LaAg2AlS4 (No. 23) was studied in r2SCAN meta-GGA, where its crystal density equals 4.89 g/cm^3, its energy above the convex hull of competing phases equals 58 meV per atom and its cohesive energy per atom equals 4.35 eV per atom.
Zr12Co4As13 (No. 164) was studied in r2SCAN meta-GGA, where its crystal density equals 6.98 g/cm^3, its energy above the convex hull of competing phases equals 61 meV per atom, its cohesive energy per atom equals 5.35 eV per atom and its DOS at EF equals 0.21 per eV per atom.
Within r2SCAN meta-GGA, indium borate (No. 176) is found to have a crystal density of 5.41 g/cm^3 and a cohesive energy per atom of 5.65 eV per atom.
Lu3Cu3AlSi2 (No. 36) was studied in r2SCAN meta-GGA, where its crystal density equals 8.39 g/cm^3, its energy above the convex hull of competing phases equals 34 meV per atom, its cohesive energy per atom equals 4.77 eV per atom and its DOS at EF equals 0.25 per eV per atom.
Within r2SCAN meta-GGA, Ta2Nb2PbSe (No. 51) is found to have a crystal density of 11.31 g/cm^3, a cohesive energy per atom of 5.93 eV per atom and a DOS at EF of 0.493 per eV per atom.
Within r2SCAN+rVV10, Ni3Sn2Ir4Te6 (No. 164) is found to have a crystal density of 10.77 g/cm^3, an energy above the convex hull of competing phases of 110 meV per atom, a cohesive energy per atom of 4.66 eV per atom and a DOS at EF of 0.60 per eV per atom.
Y3NiAlO7 (No. 173) was studied in r2SCAN+U, where its crystal density equals 5.34 g/cm^3 and its energy above the convex hull of competing phases equals 69 meV per atom.
Within r2SCAN+rVV10, Ag15Sn7TcBSe8S16 (No. 1) is found to have a crystal density of 5.29 g/cm^3, an energy above the convex hull of competing phases of 104 meV per atom and a cohesive energy per atom of 3.49 eV per atom.
Within r2SCANh, SrZn15S16 (No. 4) is found to have a crystal density of 4.03 g/cm^3.
Within r2SCAN meta-GGA, Hf7SnV8W4O48 (No. 1) is found to have a crystal density of 4.63 g/cm^3, an energy above the convex hull of competing phases of 11 meV per atom and a cohesive energy per atom of 6.56 eV per atom.
Sn2Ge3Si14 (No. 20) was studied in r2SCAN+rVV10, where its crystal density equals 3.38 g/cm^3, its energy above the convex hull of competing phases equals 50 meV per atom and its cohesive energy per atom equals 4.50 eV per atom.
Within r2SCAN+rVV10, PtHfS4 (No. 164) is found to have a crystal density of 6.74 g/cm^3, an energy above the convex hull of competing phases of 6 meV per atom and a cohesive energy per atom of 5.30 eV per atom.
Cu4Si (No. 198) was studied in r2SCAN meta-GGA, where its crystal density equals 8.02 g/cm^3, its energy above the convex hull of competing phases equals -7 meV per atom, its cohesive energy per atom equals 4.13 eV per atom and its DOS at EF equals 0.26 per eV per atom. In the lab, Cu4Si (phase not stated) shows a density of 7.53 g/cm³.
Within r2SCAN meta-GGA, Li4WO5 (No. 15) is found to have a crystal density of 4.75 g/cm^3, an energy above the convex hull of competing phases of -48 meV per atom and a cohesive energy per atom of 5.23 eV per atom.
Within r2SCAN meta-GGA, Ni6Cu3GaSi2 (No. 164) is found to have a crystal density of 8.45 g/cm^3, an energy above the convex hull of competing phases of 61 meV per atom, a cohesive energy per atom of 4.61 eV per atom and a DOS at EF of 0.47 per eV per atom.
Within r2SCAN meta-GGA, HfNb2C2 (No. 166) is found to have a crystal density of 9.58 g/cm^3, an energy above the convex hull of competing phases of 8 meV per atom, a cohesive energy per atom of 7.67 eV per atom and a DOS at EF of 0.22 per eV per atom.